First-principles data

- Co2P2O7(001) surface (P-1), terminated by 2 O over Co: r2SCAN+U depth of empty surface states below the conduction band minimum 0.16 eV, mean of the two principal surface stresses (tension positive) 2.2 N/m
- bixbyite Sc2O3, substitutional B impurity at the O site: HSE06 ZPL energy for hole capture by the +2 charge state 3.90 eV, relaxation energy for hole capture in charge state +2 1.03 eV, ⟨ħω⟩ (h⁺ capture, initial q = +2) 63 meV, lower-bound estimate of the Huang–Rhys parameter S for hole trapping in charge state +2 16.3, classical NMP hole-capture barrier (initial charge state +2) 1.99 eV, free-to-bound emission peak (radiative hole capture, initial q = +2) 2.87 eV
- KSb4F13(110) surface (I-4), terminated by half a layer of K over F, from the bulk band edges: r²SCAN ionization energy 7.49 eV
- enargite (Cu3AsS4), (100) facet, terminated by CuAsS2 over Cu2S2, from the bulk band edges: r²SCAN electron affinity χ 5.41 eV
- Ba2F5(010) surface (Ibam), terminated by F over Ba: r²SCAN mean of the two principal surface stresses (tension positive) -0.3 N/m
- C24H24Cl6Cu2N4O8(010) surface (P-1), terminated by 2 N (out of N2Cl) over half a layer of H, C2H (out of C3OH), H, C, C, H (out of HCl), C, C (out of CH), 2 H (out of CH2), CH, C (out of CH), CH (out of CH2) and CH, from the bulk band edges: HSE06 electron affinity χ 3.15 eV
- rock salt KI, K vacancy diffusion, singly negative: RPA+ on HSE06's orbitals migration barrier for the shortest hop (5.02 Å) 0.62 eV
- SrCdSbBr (R-3m): r2SCAN+rVV10 layer thickness z_max − z_min from atomic coordinates 10.89 Å, relaxation strain of the exfoliated layer -1.2 %, bulk interlayer spacing 13.10 Å, distance of closest approach between atoms of different layers 3.69 Å
- NiIr2Se5 (Cmcm): r2SCAN+rVV10 energy of exfoliation 21.8 meV/Å², per-atom exfoliation energy 75 meV/atom, single-layer electronic density of states at the Fermi energy 0.43 per eV per atom, monolayer work function 5.09 eV, layer thickness z_max − z_min from atomic coordinates 3.99 Å
- Mg2ZnS3(33-1) surface (Cc), terminated by Mg2ZnS3 over Mg2ZnS3, from the bulk band edges: r²SCAN electron affinity χ 3.05 eV
- PdSn3(100) surface (Cmce), terminated by 2 Sn over Pd: r²SCAN Δz of surface Sn (positive away from the slab center) 0.21 Å
- double perovskite Sr2AlTaO6(111) surface, terminated by half a layer of Al over SrO3, from the bulk band edges: r²SCAN electron affinity χ 0.50 eV